Simulation summary

| compound | space group | method | volume [Å³/atom] |
|---|---|---|---|
| HfScIr2 | P4/mmm | MACE-MPA-0 (machine-learned potential) | 17 |